At the r²SCAN ΔSCF on r²SCAN+rVV10 geometries level, a Cl atom (in Cl3H3N2W; bonded to W; one of 3 alike) of the adsorbed product of the step N-WCl4* + N2H4 → N-WCl3(NHNH2)* + HCl (earlier: WCl5 binds at N-H and loses Cl as HCl) on β-Si3N4(0001) with 6.0 NH2 and 6.0 NH per nm² (coverage 0.67 per nm²) (remark: its lab check passed, but had no case like this; the product may have lower forms) shows a core-level Cl 2p3/2 binding energy (from the vacuum level of the adsorbate-free surface, calibrated to one measured line) of 202.14 eV.
According to RPBE ΔSCF on r²SCAN+rVV10 geometries, a Cl atom (in ClMoO2; bonded to Mo) of the adsorbed product of the step MoO2Cl2 → MoO2Cl* + Cl* on p(2×1)-O/Mo(110) (0.5 ML, threefold hollow) (adsorbed at an areal density of 0.89/nm²) (remark: its lab check passed, but had no case like this; the product may have lower forms) has a core-level Cl 2p3/2 binding energy (from the Fermi level, calibrated to one measured line) of 198.17 eV.
At the r²SCAN ΔSCF on r²SCAN+rVV10 geometries level, a Cl atom (bonded to Si, and to Ru of the surface) of intact adsorbed SiMeCl3 on (2×2)-O_hcp/Ru(0001) at θ_O = 0.25 (adsorbed at an areal density of 0.99/nm²) (remark: its lab check passed, but had no case like this; at best metastable, as a reacted form is lower) shows a core-level Cl 2p3/2 binding energy (from the Fermi level, calibrated to one measured line) of 200.03 eV.
According to r²SCAN ΔSCF on r²SCAN+rVV10 geometries, a Cl atom (bonded to 2 Zn of the surface) of reacted SiMe3Cl (split into C3H9Si (on F) and Cl (on Zn)) on ZnO(10-10) (wurtzite), fluorinated, 11.9 F per square nanometre (adsorbed at an areal density of 0.75/nm²) (remark: its lab check passed, but had no case like this; the surface is metastable, as it has a lower form; other products may be lower) has a core-level Cl 2p3/2 binding energy (from the vacuum level of the adsorbate-free surface, calibrated to one measured line) of 205.15 eV.
At the HSE06 ΔSCF on r²SCAN+rVV10 geometries level, a Cl atom (bonded to Ta; accepting 2 H bonds from O; one of 3 alike) of intact adsorbed TaCl5 on ZrO2(-111) (monoclinic, hydroxylated, bridging OH at 4.5 nm⁻²) (adsorbed at an areal density of 0.75/nm²) (remark: its lab check passed, but had no case like this; a bond of the surface opens) shows a core-level Cl 2p3/2 binding energy (from the vacuum level of the adsorbate-free surface, calibrated to one measured line) of 203.72 eV.
According to r²SCAN ΔSCF on r²SCAN+rVV10 geometries, a Cl atom (bonded to 3 Ir of the surface) of reacted MoOCl4 (split into Cl3MoO (on Ir and O) and Cl (on Ir)) on O-covered Ir(111) (0.25 ML, fcc sites, 2×2) (adsorbed at an areal density of 0.98/nm²) (remark: its lab check passed, but had no case like this; other products may be lower) has a core-level Cl 2p3/2 binding energy (from the Fermi level, calibrated to one measured line) of 198.50 eV.
At the r²SCAN ΔSCF on r²SCAN+rVV10 geometries level, a Cl atom (in CH3Cl2Si; bonded to Si, and to Ti of the surface; one of 2 alike) of reacted SiMeCl3 (split into CH3Cl2Si (on Ti) and Cl (on Ti)) on pristine TiN(100) (adsorbed at an areal density of 0.86/nm²) (remark: its lab check passed, but had no case like this; other products may be lower) shows a core-level Cl 2p3/2 binding energy (from the Fermi level, calibrated to one measured line) of 199.83 eV.
At the PBEsol ΔSCF on r²SCAN+rVV10 geometries level, a Cl atom (bonded to Ga of the surface) of reacted Si2Cl6 (split into Cl5Si2 (on As) and Cl (on Ga)) on pristine In0.5Ga0.5As(110) (adsorbed at an areal density of 0.69/nm²) (remark: its lab check passed, but had no case like this; the alloy is an ordered stand-in; other products may be lower) shows a core-level Cl 2p3/2 binding energy (from the vacuum level of the adsorbate-free surface, calibrated to one measured line) of 202.82 eV.
At the r²SCAN ΔSCF on r²SCAN+rVV10 geometries level, a Cl atom (in ClOS; bonded to S) of reacted SOCl2 (split into ClOS (on Si) and Cl (on Si)) on H/Si(111) (1 ML, one H on each top Si) (adsorbed at an areal density of 0.87/nm²) (remark: its lab check passed, but had no case like this; other products may be lower; less sure, as electrons probably drifted into a level that the hole pulls down) shows a core-level Cl 2p3/2 binding energy (from the vacuum level of the adsorbate-free surface, calibrated to one measured line) of 204.60 eV.
According to HSE06 ΔSCF on r²SCAN+rVV10 geometries, a Cl atom (bonded to Si; one of 3 alike) of intact adsorbed Si2Cl6 on bare m-HfO2(-111) surface (adsorbed at an areal density of 0.76/nm²) (remark: its lab check passed, but had no case like this; at best metastable, as a reacted form is lower) has a core-level Cl 2p3/2 binding energy (from the vacuum level of the adsorbate-free surface, calibrated to one measured line) of 204.77 eV.
At the r²SCAN ΔSCF on r²SCAN+rVV10 geometries level, a Cl atom (bonded to Al, and to Ti of the surface) of intact adsorbed AlMe2Cl on pristine anatase TiO2(101) (adsorbed at an areal density of 0.86/nm²) (remark: its lab check passed, but had no case like this) shows a core-level Cl 2p3/2 binding energy (from the vacuum level of the adsorbate-free surface, calibrated to one measured line) of 204.00 eV.
At the PBEsol ΔSCF on r²SCAN+rVV10 geometries level, a Cl atom (in AlCl2; bonded to Al, and to 3 Co of the surface) of the adsorbed product of the step AlCl3 → AlCl2* + Cl* on bare Co(0001) surface (adsorbed at an areal density of 1.19/nm²) (remark: its lab check passed, but had no case like this; the product may have lower forms) shows a core-level Cl 2p3/2 binding energy (from the Fermi level, calibrated to one measured line) of 199.01 eV.
According to HSE06 ΔSCF on r²SCAN+rVV10 geometries, a Cl atom (bonded to Al of the surface; accepting an H bond from O) of reacted SiH2Cl2 (split into ClH3OSi (with OH from the slab, with no bond to the surface) and Cl (on Al)) on hydroxylated α-Al2O3(0001) substrate with 5.1 × 10¹⁴ terminal and 5.1 × 10¹⁴ bridging OH groups per cm² (adsorbed at an areal density of 0.73/nm²) (remark: its lab check passed, but had no case like this; other products may be lower) has a core-level Cl 2p3/2 binding energy (from the vacuum level of the adsorbate-free surface, calibrated to one measured line) of 204.59 eV.
According to r²SCAN ΔSCF on r²SCAN+rVV10 geometries, a Cl atom (bonded to 2 Al) of intact adsorbed [AlMe2Cl]2 on α-cristobalite SiO2(101) with 4.9 single silanols per nm² (coverage 0.61 per nm²) (remark: its lab check passed, but had no case like this; partly dissociated, with a bond stretched by over 18%) has a core-level Cl 2p3/2 binding energy (from the vacuum level of the adsorbate-free surface, calibrated to one measured line) of 205.30 eV.
According to HSE06 ΔSCF on r²SCAN+rVV10 geometries, a Cl atom (bonded to Al; one of 2 alike) of intact adsorbed AlCl3 on bare Ge(100), with buckled dimers (p(2×2)) (coverage 0.78 per nm²) (remark: its lab check passed, but had no case like this) has a core-level Cl 2p3/2 binding energy (from the vacuum level of the adsorbate-free surface, calibrated to one measured line) of 203.55 eV.
According to PBEsol ΔSCF on r²SCAN+rVV10 geometries, a Cl atom (in Cl3Si; bonded to Si, and to Al of the surface; Cl-Si 2.14 Å, Cl-surface Al 2.42 Å) of the adsorbed product of the step Si2Cl6 → SiCl3* + SiCl3* (SiCl3 = trichlorosilyl) on pristine AlN(10-10) (adsorbed at an areal density of 1.08/nm²) (remark: its lab check passed, but had no case like this; the product may have lower forms) has a core-level Cl 2p3/2 binding energy (from the vacuum level of the adsorbate-free surface, calibrated to one measured line) of 205.71 eV.
At the PBEsol ΔSCF on r²SCAN+rVV10 geometries level, a Cl atom (in Cl4W; bonded to W, and to W of the surface; one of 3 alike) of reacted WCl6 (split into Cl4W (on W) and 2 × Cl (on W)) on bare W(110) (coverage 0.88 per nm²) (remark: its lab check passed, but had no case like this; other products may be lower) shows a core-level Cl 2p3/2 binding energy (from the Fermi level, calibrated to one measured line) of 199.09 eV.
According to r²SCAN ΔSCF on r²SCAN+rVV10 geometries, a Cl atom (bonded to 2 In of the surface) of reacted Cl2 (split into Cl (on O) and Cl (on In)) on clean (111) facet of bixbyite-structured In2O3 (adsorbed at an areal density of 0.56/nm²) (remark: its lab check passed, but had no case like this; other products may be lower) has a core-level Cl 2p3/2 binding energy (from the vacuum level of the adsorbate-free surface, calibrated to one measured line) of 203.53 eV.
At the RPBE ΔSCF on r²SCAN+rVV10 geometries level, a Cl atom (bonded to 3 Ta of the surface) of the adsorbed product of the step AlCl3 → AlCl2* + Cl* on bare Ta(110) (coverage 0.81 per nm²) (remark: its lab check passed, but had no case like this; the product may have lower forms) shows a core-level Cl 2p3/2 binding energy (from the Fermi level, calibrated to one measured line) of 199.75 eV.
At the r²SCAN ΔSCF on r²SCAN+rVV10 geometries level, a Cl atom (bonded to Hf) of intact adsorbed HfCl4 on bare Pt(111) surface (adsorbed at an areal density of 0.94/nm²) (remark: its lab check passed, but had no case like this; a charge-transfer final state, so the main line may lie higher) shows a core-level Cl 2p3/2 binding energy (from the Fermi level, calibrated to one measured line) of 198.04 eV.
According to r²SCAN ΔSCF on r²SCAN+rVV10 geometries, a Cl atom (bonded to Mo, and to Ta of the surface; Cl-Mo 2.56 Å, Cl-surface Ta 2.46 Å; one of 2 alike) of intact adsorbed MoOCl4 on bare cubic TaN(100), distorted (coverage 0.65 per nm²) (remark: its lab check passed, but had no case like this; the thin slab distorts; the surface is metastable, as it has a lower form; partly dissociated, with a bond stretched by over 18%; the slab is probably too thin, so it may be 0.4 eV off; at best metastable, as a reacted form is lower) has a core-level Cl 2p3/2 binding energy (from the Fermi level, calibrated to one measured line) of 198.90 eV.
According to HSE06 ΔSCF on r²SCAN+rVV10 geometries, a Cl atom (bonded to In of the surface) of reacted SiH2Cl2 (split into ClH2Si (on P) and Cl (on In)) on bare InP(110) (coverage 0.68 per nm²) (remark: its lab check passed, but had no case like this; other products may be lower) has a core-level Cl 2p3/2 binding energy (from the vacuum level of the adsorbate-free surface, calibrated to one measured line) of 202.52 eV.
At the PBEsol ΔSCF on r²SCAN+rVV10 geometries level, a Cl atom (bonded to W, and to Rh of the surface; one of 2 alike) of intact adsorbed WCl6 on bare Rh(111) surface (adsorbed at an areal density of 1.01/nm²) (remark: its lab check passed, but had no case like this; at best metastable, as a reacted form is lower) shows a core-level Cl 2p3/2 binding energy (from the Fermi level, calibrated to one measured line) of 198.61 eV.
At the PBEsol ΔSCF on r²SCAN+rVV10 geometries level, a Cl atom (bonded to Al, and to Si of the surface) of intact adsorbed AlCl3 on bare Si0.5Ge0.5(100), with buckled dimers (p(2×2)) (coverage 0.82 per nm²) (remark: its lab check passed, but had no case like this; one random arrangement of the alloy) shows a core-level Cl 2p3/2 binding energy (from the vacuum level of the adsorbate-free surface, calibrated to one measured line) of 204.52 eV.
At the HSE06 ΔSCF on r²SCAN+rVV10 geometries level, a Cl atom (in Cl3Zr; bonded to Zr; one of 2 alike) of the adsorbed product of the step O-H* + ZrCl4 → O-ZrCl3* + HCl on hydroxylated β-Ga2O3(010) (5.8 terminal OH/nm², 5.8 bridging OH/nm²) (adsorbed at an areal density of 0.73/nm²) (remark: its lab check passed, but had no case like this; the product may have lower forms) shows a core-level Cl 2p3/2 binding energy (from the vacuum level of the adsorbate-free surface, calibrated to one measured line) of 203.32 eV.
According to HSE06 ΔSCF on r²SCAN+rVV10 geometries, a Cl atom (in Cl3Ti; bonded to Ti; one of 3 alike) of the adsorbed product of the step TiCl4 → TiCl3* + Cl* on pristine InAs(110) (adsorbed at an areal density of 0.64/nm²) (remark: its lab check passed, but had no case like this; the product may have lower forms) has a core-level Cl 2p3/2 binding energy (from the vacuum level of the adsorbate-free surface, calibrated to one measured line) of 204.27 eV.
According to RPBE ΔSCF on r²SCAN+rVV10 geometries, a Cl atom (bonded to Al of the surface) of reacted SiHCl3 (split into Cl2HSi (on Al) and Cl (on Al)) on bare Al(111) surface (adsorbed at an areal density of 0.91/nm²) (remark: its lab check passed, but had no case like this; other products may be lower) has a core-level Cl 2p3/2 binding energy (from the Fermi level, calibrated to one measured line) of 198.18 eV.